Computed values

- InGaAl4P2As4 (C2/m): MS0 (remark: doubtful: it includes the strain energy of another functional's geometry) mixing energy relative to GaAl₂PAs₂ and InAl₂PAs₂ in the Immm structure -1.094 meV per atom